formula; system; theory; TS distance between the H and Cl atoms that become bonded [Å]; TS distance between the Hf and O atoms that become bonded [Å]; transition-state interatomic distance of the O–H bond broken in the reaction [Å]; transition-state interatomic distance of the Hf–Cl bond broken in the reaction [Å]; lower bound on the imaginary mode frequency at the first-order saddle point [cm⁻¹]
Si(100)-(2×1) with 0.5 ML OH and 0.5 ML H, one of each per dimer, every OH on the same side of the dimer row; reaction O-H* + HfCl4 → O-HfCl3* + HCl (first ligand exchange), 1.18 nm² surface cell; r²SCAN+rVV10; 1.39; 2.05; 1.50; 2.74; 274